Simulation summary

According to r²SCAN+rVV10, C13H20O3 (space group P-1, #2) has an effective mass of holes at an angle of 13° to [10−1] of 3.2 m0, a m_h* (13° from b*) of 9.6 m0 and a hole effective mass at 27° from the normal to the bc plane of 24 m0.
At the r²SCAN+U level, Ba3ZrV2O9 (space group C2) shows a modulus of the vanadium nuclear quadrupole coupling e²Qq/h of 3.55 MHz and a highest nuclear quadrupole resonance frequency of vanadium of 0.755 MHz.
According to r²SCAN+rVV10, Y2InAs (space group Cmcm, #63) has an elastic stiffness C11 of 83.1 GPa, an elastic stiffness C12 of 49.9 GPa, an elastic stiffness C13 of 67.3 GPa, an elastic stiffness C22 of 146 GPa, an elastic stiffness C23 of 31.0 GPa and an elastic stiffness C33 of 119 GPa.
At the DFT-r2SCAN level, Pd2AuZn (space group I4/mmm) shows an elastic stiffness C11 of 184 GPa, an elastic stiffness C12 of 141 GPa, an elastic stiffness C13 of 157 GPa, an elastic stiffness C33 of 186 GPa, an elastic stiffness C44 of 67.7 GPa and an elastic stiffness C66 of 42.9 GPa.